{"compound": "Cl substituting for Al at the metastable form of the coincidence interface of Al-terminated θ-CuAl2(001) with Ta-terminated WC-type TaN(0001)", "system": "one solute atom per 1.08 nm², matched at 3:15 surface cells, rotated by 15°, TaN strained by 0.1% and -3.7%", "method": "r²SCAN", "remark": "this method missed its lab check; an idealized interface, with no sites tried inside the TaN; the clean interface may be only metastable; the fracture surfaces are metastable; the host has moments that may be an artifact; the conductor would break within itself first", "solute-induced change in the work of separation per solute atom in the Rice-Wang model, solute on the TaN side after fracture (negative = embrittling) [eV]": -4.35, "areal change in work of separation caused by the solute (negative if embrittling), solute on the TaN fracture surface [J/m2]": -0.65}
{"compound": "H-doped Σ3 (111)[1-10] symmetric tilt grain boundary of fcc Ir", "system": "one solute per 0.77 nm² of boundary area", "method": "RPBE", "remark": "only its sign in r2SCAN was checked against measurements", "Rice-Wang embrittlement energy per solute atom, signed negative for embrittlers and positive for cohesion enhancers, solute at its lowest-energy site on either fracture surface [eV]": -1.48}
{"compound": "Ti substituting for Si at the coincidence interface of Si-terminated CoSi2(111) with Ta-terminated WC-type TaN(0001)", "system": "one solute atom per 0.86 nm², matched at 7:12 surface cells, rotated by 10.9°, TaN strained by -2.2% and -2.2%", "method": "PBEsol", "remark": "the same calculation in r2SCAN missed its lab check; an idealized interface, with no sites tried inside the TaN; the conductor would break within itself first", "solute-induced change in the work of separation per solute atom in the Rice-Wang model, solute on the CoSi2 side after fracture (negative = embrittling) [eV]": 0.32}
{"compound": "Cu-doped Σ3 (111)[1-10] symmetric tilt grain boundary of fcc Al", "system": "one solute per 0.83 nm² of boundary area", "method": "PBEsol", "remark": "only its sign in r2SCAN was checked against measurements", "Rice-Wang ΔW_sep per solute, no solute migration to a better surface site after cleavage (< 0 embrittling) [eV]": 0.11}
{"compound": "Σ5 (310)[001] symmetric tilt CSL boundary in L1₂ Al3Sc with Al substituted by W", "system": "one solute per 1.06 nm² of boundary area", "method": "r²SCAN", "remark": "not checked against measurements", "Rice-Wang ΔW_sep per solute, no solute migration to a better surface site after cleavage (< 0 embrittling) [eV]": 1.13, "work of separation with solute minus that without, per area (solute not moved to another surface site after cleavage) [J/m2]": 0.17, "free-surface segregation energy ΔE_seg^FS in Al3Sc, relative to the solute on a substitutional bulk site, with the solute where cleavage leaves it (negative = segregation favored) [eV]": -0.37}
{"compound": "Sc at the [1-210](10-12) STGB in hcp Ru (tilt axis [1-210], boundary plane (10-12))", "system": "one solute per 0.69 nm² of boundary area", "method": "RPBE", "remark": "only its sign in r2SCAN was checked against measurements", "Rice-Wang embrittlement energy per solute atom, signed negative for embrittlers and positive for cohesion enhancers, solute at its lowest-energy site on either fracture surface [eV]": -0.99}
{"compound": "Cl at the Σ9 (114)[1-10] symmetric tilt grain boundary in fcc Rh", "system": "one solute atom per 1.23 nm²", "method": "RPBE", "remark": "only its sign in r2SCAN was checked against measurements; the fracture surfaces are metastable", "Rice-Wang embrittlement energy per solute atom, signed negative for embrittlers and positive for cohesion enhancers, solute at its lowest-energy site on either fracture surface [eV]": -4.30}
{"compound": "Co segregant at the N-terminated Rh(111)/TiN(111) coincidence interface", "system": "1.00 nm² of interface per solute atom, surface cell ratio 16:13, relative rotation 13.9°, residual TiN strain -0.4% / -0.4%", "method": "r²SCAN", "remark": "this method missed its lab check; an idealized interface, with no sites tried inside the TiN; the host has moments that may be an artifact", "solute-induced change in the work of separation per solute atom in the Rice-Wang model, solute on the TiN side after fracture (negative = embrittling) [eV]": -0.36, "areal change in work of separation caused by the solute (negative if embrittling), solute on the TiN fracture surface [J/m2]": -0.06}
{"compound": "S substituting for Ni at the coincidence interface of NiAl(110) with bcc Ta(110)", "system": "interfacial solute density of one atom per 0.70 nm², 2:3 surface cells in coincidence at 0°, tantalum layer strained by 0.1% and 0.1%", "method": "r²SCAN", "remark": "this method missed its lab check; an idealized interface, with no sites tried inside the Ta; the conductor would break within itself first", "solute-induced change in the work of separation per solute atom in the Rice-Wang model, solute on the NiAl side after fracture (negative = embrittling) [eV]": -1.05, "areal change in work of separation caused by the solute (negative if embrittling), solute on the NiAl fracture surface [J/m2]": -0.24}
{"compound": "Σ3 (112)[1-10] symmetric tilt CSL boundary in CsCl-type NiAl with Ni substituted by Si", "system": "one solute per 0.80 nm² of boundary area", "method": "PBEsol", "remark": "not checked against measurements", "Rice-Wang embrittlement energy per solute atom, signed negative for embrittlers and positive for cohesion enhancers, solute at its lowest-energy site on either fracture surface [eV]": -1.71}
{"compound": "manganese at the coincidence-lattice interface between Cu(111) and the C-terminated (-1-1-1) face of cubic 3C-SiC", "system": "0.72 nm² of interface per solute atom, surface cell ratio 13:9, relative rotation 13.9°, residual SiC strain -1.4% / -1.4%", "method": "r²SCAN", "remark": "this method missed its lab check; an idealized interface, with no sites tried inside the SiC", "Rice-Wang embrittlement energy per solute atom, signed negative for embrittlers and positive for cohesion enhancers, solute ending up on the Cu fracture surface [eV]": 0.61, "Δ(2γ_int), solute on the Cu fracture surface [J/m2]": 0.14}
{"compound": "Ag impurity at the Sigma 11 (332) symmetric tilt boundary about [1-10] in fcc Cu", "system": "one solute per 1.20 nm² of boundary area", "method": "r²SCAN", "remark": "only its sign was checked against measurements", "Rice-Wang embrittlement energy per solute atom, signed negative for embrittlers and positive for cohesion enhancers, solute at its lowest-energy site on either fracture surface [eV]": -0.29, "change in work of separation per unit area (solute at its most stable site on either fracture surface) [J/m2]": -0.04}
{"compound": "S substituting for Ru at the Σ3 (112)[1-10] symmetric tilt grain boundary in CsCl-type RuAl", "system": "one solute atom per 0.87 nm²", "method": "RPBE", "remark": "not checked against measurements", "Rice-Wang embrittlement energy per solute atom, signed negative for embrittlers and positive for cohesion enhancers, solute at its lowest-energy site on either fracture surface [eV]": -3.07}
{"compound": "Cl at the Ir(111)/α-quartz SiO2(0001) coincidence interface with O-terminated SiO2", "system": "0.83 nm² of interface per solute atom, surface cell ratio 13:4, relative rotation 13.9°, residual SiO2 strain -0.4% / -0.4%", "method": "r²SCAN", "remark": "this method missed its lab check; an idealized interface, with no sites tried inside the SiO2; the partner has distorted; the fracture surfaces are metastable; the bare oxygen-rich face may have a lower form", "Rice-Wang embrittlement energy per solute atom, signed negative for embrittlers and positive for cohesion enhancers, solute ending up on the Ir fracture surface [eV]": -1.96, "Δ(2γ_int), solute on the Ir fracture surface [J/m2]": -0.38}
{"compound": "interstitial B at the Σ5 (310)[001] symmetric tilt grain boundary in θ-CuAl2", "system": "one solute atom per 0.91 nm²", "method": "PBEsol", "remark": "not checked against measurements", "Rice-Wang ΔW_sep per solute, no solute migration to a better surface site after cleavage (< 0 embrittling) [eV]": -0.18}
{"compound": "Σ3 (111)[1-10] symmetric tilt CSL boundary in CsCl-type IrAl with Al substituted by S", "system": "one solute per 0.62 nm² of boundary area", "method": "r²SCAN", "remark": "not checked against measurements; the fracture surfaces are metastable", "Rice-Wang embrittlement energy per solute atom, signed negative for embrittlers and positive for cohesion enhancers, solute at its lowest-energy site on either fracture surface [eV]": -3.15, "change in work of separation per unit area (solute at its most stable site on either fracture surface) [J/m2]": -0.81, "solute segregation energy to the free surface of IrAl, substitutional bulk reference, most favourable site on either fracture surface (negative favours segregation) [eV]": -5.38}
{"compound": "sulfur on Co sites in the CoAl(110) / Si-terminated 3C-SiC(111) coincidence interface", "system": "0.90 nm² of interface per solute atom, surface cell ratio 8:11, relative rotation 12.4°, residual SiC strain 3.1% / -3.3%", "method": "RPBE", "remark": "the same calculation in r2SCAN missed its lab check; an idealized interface, with no sites tried inside the SiC; the host has moments that may be an artifact; the interface was relaxed in a higher electronic state; includes a transfer of charge that parted faces wouldn't have", "solute-induced change in the work of separation per solute atom in the Rice-Wang model, solute on the SiC side after fracture (negative = embrittling) [eV]": -2.01}
{"compound": "B substituting for Si at the coincidence interface of tetragonal MoSi2(110) with Ti-terminated TiN(111)", "system": "one solute atom per 0.71 nm², matched at 4:9 surface cells, rotated by 0.1°, TiN strained by 0.9% and 0.6%", "method": "PBEsol", "remark": "the same calculation in r2SCAN missed its lab check; an idealized interface, with no sites tried inside the TiN; the conductor would break within itself first", "solute-induced change in the work of separation per solute atom in the Rice-Wang model, solute on the MoSi2 side after fracture (negative = embrittling) [eV]": 0.76}
{"compound": "nitrogen at the coincidence interface joining Cu(111) to a graphene bilayer", "system": "solute density one per 0.66 nm², 12:13 coincidence cell, 16.1° rotation, graphene strained by -1.5% and -1.5%", "method": "rev-vdW-DF2", "remark": "the same calculation in r2SCAN missed its lab check; an idealized interface, with no sites tried inside the graphene", "W_sep(with solute) − W_sep(clean) per solute atom (Rice-Wang, solute on the graphene fracture surface) [eV]": 3.04}
{"compound": "P at the Cu(111)/TaN(0001) coincidence interface with Ta-terminated WC-type TaN", "system": "0.66 nm² of interface per solute atom, surface cell ratio 4:3, relative rotation 30°, residual TaN strain -0.6% / -0.6%", "method": "r²SCAN", "remark": "this method missed its lab check; an idealized interface, with no sites tried inside the TaN; the host has moments that may be an artifact; the conductor would break within itself first", "solute-induced change in the work of separation per solute atom in the Rice-Wang model, solute on the TaN side after fracture (negative = embrittling) [eV]": -1.86, "areal change in work of separation caused by the solute (negative if embrittling), solute on the TaN fracture surface [J/m2]": -0.45}
{"compound": "As_Si at the (113) twin boundary in C54 TiSi2", "system": "A = 0.72 nm² per solute, unit cell set with c > b > a", "method": "RPBE", "remark": "not checked against measurements; the fracture surfaces are metastable", "Rice-Wang ΔW_sep per solute, no solute migration to a better surface site after cleavage (< 0 embrittling) [eV]": -0.88}
{"compound": "C_Si substitutional defect at the Σ5 (310)[001] symmetric tilt GB in NiSi2 (fluorite)", "system": "one solute per 0.92 nm² of boundary area", "method": "RPBE", "remark": "not checked against measurements; the fracture surfaces are metastable; a lower, rearranged form isn't counted; the cut leaves faces that lie above the crystal's plain ones", "Rice-Wang embrittlement energy per solute atom, signed negative for embrittlers and positive for cohesion enhancers, solute at its lowest-energy site on either fracture surface [eV]": -0.33}
{"compound": "In impurity at the Σ9 (221)[1-10] symmetric tilt grain boundary in body-centered cubic Mo", "system": "one solute per 0.89 nm² of boundary area", "method": "PBEsol", "remark": "only its sign in r2SCAN was checked against measurements", "Rice-Wang embrittlement energy per solute atom, signed negative for embrittlers and positive for cohesion enhancers, solute at its lowest-energy site on either fracture surface [eV]": -1.46}
{"compound": "Ta at the coincidence interface of Rh(111) with Al-terminated α-Al2O3(0001)", "system": "one solute atom per 0.75 nm², matched at 3:1 surface cells, rotated by 30°, Al2O3 strained by -2.2% and -2.2%", "method": "r²SCAN", "remark": "this method missed its lab check; an idealized interface, with no sites tried inside the Al2O3; the cell's two interfaces act on each other across the thin layer; the host has moments that may be an artifact", "Rice-Wang embrittlement energy per solute atom, signed negative for embrittlers and positive for cohesion enhancers, solute ending up on the Rh fracture surface [eV]": -0.07, "Δ(2γ_int), solute on the Rh fracture surface [J/m2]": -0.01}